Computed values

LaSc2Ga2 (I4/mmm) by r²SCAN → density of states N(E) averaged over approximately E_F ± 0.4 eV 0.880 states/eV per atom
LaPtPdIn (P-6m2) by HISS → density of states N(E) averaged over approximately E_F ± 0.4 eV 0.373 states/eV per atom
MAX-phase V2GaC by vdW-DF-cx → density of states N(E) averaged over approximately E_F ± 0.4 eV 0.574 states/eV per atom
BaPd3Ga4 (P4/mmm), Au substituting for Pd (AuPd) (8-fold site), 16.7% Au doping by r2SCAN+D3(BJ)-ATM → density of states N(E) averaged over approximately E_F ± 0.4 eV 0.403 states/eV per atom
potassium hexafluorotechnetate(IV) (P-3) by GGA-PBEsol (remark: doubtful: the average over energy may be far from the value at the Fermi level itself, and can even change the other way) → density of states N(E) averaged over approximately E_F ± 0.4 eV 0.920 states/eV per atom
Nb3Mo5 (Im-3m), neutral Mo vacancy (VMo) (next to 2 Mo and 6 Nb), 32-site supercell by r2SCAN+SOC → density of states N(E) averaged over approximately E_F ± 0.4 eV 0.646 states/eV per atom
Sr2PdAg3Sb4 (P-4m2), neutral Ag-on-Sb antisite (site 3 of 3), 40-atom cell by r2SCAN+SOC → density of states N(E) averaged over approximately E_F ± 0.4 eV 0.346 states/eV per atom
NbMo3 (Immm) by GGA-PBEsol → density of states N(E) averaged over approximately E_F ± 0.4 eV 0.529 states/eV per atom
Zr2NiSi2 (C2/m), Sb substituting for Si (SbSi) (4-fold site), 1 out of 12 by LDA (VWN) → density of states N(E) averaged over approximately E_F ± 0.4 eV 0.562 states/eV per atom
Y6P5As (C2/m) by r²SCAN → density of states N(E) averaged over approximately E_F ± 0.4 eV 0.076 states/eV per atom
Y2MnNi4P3 (P-4m2), Fe substituting for Mn (FeMn), 1 out of 4 by r²SCAN → density of states N(E) averaged over approximately E_F ± 0.4 eV 0.533 states/eV per atom, electron spin polarization in an energy window around E_F -3.48 %, M_tot per cell 14.79 μ_B, maximum site-projected spin moment 3.558 μ_B
HfCoPtIn (R3m), neutral In vacancy (VIn), 32-site supercell by r²SCAN → density of states N(E) averaged over approximately E_F ± 0.4 eV 0.438 states/eV per atom, electron spin polarization in an energy window around E_F -0.40 %, M_tot per cell 0.784 μ_B, maximum site-projected spin moment 1.688 μ_B
Ti6CSb (R-3) by HSE → density of states N(E) averaged over approximately E_F ± 0.4 eV 0.433 states/eV per atom
V6IrGe (Pm-3), Al substituting for Ge (Al_Ge), 1 out of 4 by BEEF-vdW → density of states N(E) averaged over approximately E_F ± 0.4 eV 1.073 states/eV per atom
Zr3Te2 (I4/mmm), Br substituting for Te, 1 in 10 by r2SCAN+D3(BJ) → density of states N(E) averaged over approximately E_F ± 0.4 eV 0.558 states/eV per atom
TaWCo3Ni3 (Amm2) by r²SCAN → density of states N(E) averaged over approximately E_F ± 0.4 eV 0.672 states/eV per atom
Ir3Si (I4/mcm), Sc substituting for Ir (ScIr) (13-fold site), 1 out of 24 by r²SCAN → density of states N(E) averaged over approximately E_F ± 0.4 eV 0.541 states/eV per atom
Ba7Bi3O2 (I4/mmm), Sb substituting for Bi (9-fold site), 1 in 6 by HSE → density of states N(E) averaged over approximately E_F ± 0.4 eV 0.402 states/eV per atom
ZrRuCoGa (F-43m) by WC → density of states N(E) averaged over approximately E_F ± 0.4 eV 0.286 states/eV per atom
Nb2WB6 (R-3m) by LDA → density of states N(E) averaged over approximately E_F ± 0.4 eV 0.383 states/eV per atom
YIr3B2 (P6/mmm) by LDA → density of states N(E) averaged over approximately E_F ± 0.4 eV 0.367 states/eV per atom
germanium monosulfide (Amm2), Sb substituting for Ge (SbGe) (4-fold site), 1 out of 12 by HISS → density of states N(E) averaged over approximately E_F ± 0.4 eV 0.128 states/eV per atom
MgLa2CoC (P4/mmm), Al substituting for Co (AlCo), 1 out of 6 by r2SCAN+rVV10 → density of states N(E) averaged over approximately E_F ± 0.4 eV 0.644 states/eV per atom
BaNiGe3 (Fmm2) by GGA-PBEsol → density of states N(E) averaged over approximately E_F ± 0.4 eV 0.369 states/eV per atom